Compound; Space group; Case; Method; Remark; Result
Co2Pt3Ni; P4/mmm, #123; -; r²SCAN; -; "density of states within about 0.4 eV of the Fermi level 0.915 states/eV per atom; spin polarisation near the Fermi level -61.33 %; largest spin moment on one atom 2.121 μB"
SrMgGaGe2; I-4m2, #119; neutral Mg-site vacancy (V_Mg), 25 atoms per supercell; r²SCAN; -; density of states within about 0.4 eV of the Fermi level 0.348 states/eV per atom
Cd2HgS2Te; Imm2, #44; neutral antisite S on the Te sublattice (S_Te), 30-atom supercell, referenced to the pure elements; HSE; doubtful: it includes the strain energy of another functional's geometry; formation energy -0.1 eV
CdPtRh2O6; Cmmm, #65; neutral Rh-site vacancy (V_Rh), 30 atoms per supercell; r²SCAN; -; density of states within about 0.4 eV of the Fermi level 0.677 states/eV per atom
RhGe4(10-10) surface; P3121, #152; 3.6 Å slab; GGA-PBEsol; -; surface energy 1.1 J/m²
IrCo7Ni2; C2/m; (100) surface, 12.5 Å film; GGA-PBEsol; -; surface energy 2.9 J/m²
Mg4Pt2PdAu; R-3m, #166; neutral Au-site vacancy (V_Au), 32 atoms per supercell; rev-vdW-DF2; -; density of states within about 0.4 eV of the Fermi level 0.340 states/eV per atom
rock-salt ScN; Fm-3m; neutral Sc vacancy, 32-atom cell, Sc-rich; r²SCAN; -; formation energy 10.2 eV
RhSb; Pnma; (001) surface, 12.6 Å film; HSE; -; calculated band gap 0.0 eV
ZrPS; C2/m; -; HSE; -; density of states within about 0.4 eV of the Fermi level 0.118 states/eV per atom
Si4CGe3; Pmm2; neutral Si-on-Ge antisite (site 2 of 2), 32-atom cell; GGA-PBEsol; -; calculated gap between filled and empty levels 0.000 eV
ordered In0.2Ga0.8N; Imm2, #44; Si on the N site (Si_N) (next to 2 Ga and 2 In), 1 in every 15 substituted; GGA-PBEsol; doubtful; substitution energy 4.3 eV
Hf5In3; P63/mcm, #193; Ta on the Hf site (Ta_Hf) (8-fold site), 1 in every 20 substituted; r2SCAN+SOC; -; density of states within about 0.4 eV of the Fermi level 0.736 states/eV per atom
SrAuAs; I41md; (110) surface, 4.6 Å film; HSE03; -; electron affinity 3.3 eV
ScHfNi; Pnma, #62; -; r²SCAN; -; volume 18 Å³ per atom
copper aluminium ditelluride; -; neutral Cu-site vacancy (V_Cu) in a sheet, 36 atoms per supercell; LDA; doubtful; "net spin moment of the cell 0.000 μB; largest spin moment on one atom 0.000 μB"